{"compound": "NbW₃S₄Se₄", "space_group": "Imm2, No. 44", "method": "GFN1-xTB (tight binding)", "V/N [Å³/atom]": 17.6}
{"compound": "Au₂CdSiSe₄", "space_group": "I-42m, No. 121", "method": "r²SCAN", "V/N [Å³/atom]": 25.3}